rev-vdW-DF2 run on BH2 adsorbed on Ru(0001) with an B precoverage of 23.6 nm⁻², 1.02 nm² cell (remark: this method missed its lab check on clean surfaces; the layer has a lower arrangement that the search missed; the search may have missed a lower arrangement of the layer) finished: formation energy w.r.t. BH3(g) + H2(g) = -1.84 eV, adsorption energy relative to that on the clean surface (positive = destabilized) = 0.47 eV